Simulation summary

[HSE06-D3(BJ)//r²SCAN+rVV10] (101) face of α-cristobalite (SiO2) bearing 4.9 single silanols (≡Si–OH) per square nanometre, reaction O-H* + SiH2Me2 → O-SiHMe2* + H2 (first ligand exchange), slab area 1.63 nm² per cell (remark: r2SCAN+rVV10 missed its lab check on barriers): activation energy from the adsorbed state = 1.68 eV, energy of the transition state with respect to the infinitely separated reactants = 1.23 eV, reverse activation energy relative to the adsorbed products = 2.50 eV, overall kinetic barrier (largest E_later − E_earlier over all pairs of states, counting desorption) = 1.68 eV